DFT results

Cl₂IK (P6₃/mmc), (112̄0) surface, film thickness 12.5 Å; SCAN+rVV10; electron affinity: 3.72 eV
HgTlCl, (100) film, about 9 Å thick (on the ordered crystal's own axes); LDA; electron affinity: 4.21 eV
CsGaHg₂Te₄ (I222), (001) surface, film thickness 14.1 Å; r²SCAN; electron affinity: 3.73 eV
AlGaIn₂S₆ (C2/c), (110) surface, film thickness 8.3 Å; BLYP; electron affinity: 3.93 eV
AsSbTe₃ (Pnma), 2D form, 2L; HSE06+D3; electron affinity: 4.00 eV
HfSe₄Te (P2/m), 2D form, 3L; HSE06+D3(BJ); electron affinity: 4.51 eV
AsSr (P6̄m2), (112̄0) surface, film thickness 12.0 Å; HSE (remark: doubtful: this k-mesh is coarse for a metal); electron affinity: 2.55 eV
As₂In₂ORb₂ (C2/m), (010) surface, film thickness 10.7 Å; BEEF-vdW; electron affinity: 3.48 eV
SrCoGe2O6 (C2/c), (001) surface, 7.9 Å film; HSE12; electron affinity: 2.45 eV
SrZn2As2 (I4/mmm), (100) surface, 8.0 Å film; GGA-PBEsol; electron affinity: 3.67 eV
KIBr2 (R-3m), (10-10) surface, 9.1 Å film; GGA-PBEsol; electron affinity: 4.40 eV
Ag₂BInS₄ (I4̄), (100) surface, film thickness 5.5 Å; HISS; electron affinity: 3.71 eV
HNbPo₂ (R3m), 2D form, 1L; r2SCAN+D3(BJ); electron affinity: 3.34 eV
Al₄As₂GaSb₃ (I4̄m2), (100) surface, film thickness 6.3 Å; HSE; electron affinity: 4.77 eV
BaTa2O6 (P-31m), (10-11) surface, 10.7 Å film; GAM; electron affinity: 2.55 eV
ZrS2I2 (C2/m), sheet, 4 layers; TASK; electron affinity: 4.27 eV
KNa2P, (110) film, about 8 Å thick (on the ordered crystal's own axes); PBEsol+D3(BJ); electron affinity: 2.97 eV
Cd4HgSeTe4 (Cm), (010) surface, 6.8 Å film; HISS; electron affinity: 3.62 eV
Pb5STe4 (C2/m), (010) surface, 9.0 Å film; HSEsol+SOC; electron affinity: 3.88 eV
BaCrO₄ (Cmcm), (001) surface, film thickness 4.0 Å; GGA-PBEsol; electron affinity: 3.87 eV
Ba4N2HBr (R-3m), (11-20) surface, 4.0 Å film; GGA-PBEsol; electron affinity: 1.12 eV
AgS₂Y (P4̄2₁m), (001) surface, film thickness 4.1 Å; r²SCAN; electron affinity: 3.35 eV
ilmenite-type ZnSnO3 (R-3), (10-11) surface, 17.5 Å film; HISS; electron affinity: 4.60 eV
Cu₂MgSe₃SiTe (Cm), (010) surface, film thickness 16.3 Å; r²SCAN; electron affinity: 3.85 eV
CdSe₃TeZn₃ (P3m1), (112̄0) surface, film thickness 8.2 Å; HISS; electron affinity: 3.43 eV
AsInO₄ (I4₁/amd), (110) surface, film thickness 9.7 Å; GAM; electron affinity: 5.70 eV
AlGaSe₃, 2D form; GAM; electron affinity: 4.19 eV
Ge₅Sn (P2₁/m), (010) surface, film thickness: 4.1 Å, termination: H; HSE; electron affinity: 2.82 eV
BaMnP₂Se₈ (P3̄), (101̄0) surface, film thickness 10.5 Å; WC; electron affinity: 5.37 eV
AuCl₆Cs₂Cu (I4/mmm), (100) surface, film thickness 10.7 Å; r²SCAN; electron affinity: 5.34 eV
AlAs₅B₂Ga₂ (R3m), (112̄0) surface, film thickness 3.7 Å; HSE; electron affinity: 3.75 eV
Y2NiZnO6 (R-3), (11-20) surface, 8.1 Å film; HISS; electron affinity: 5.43 eV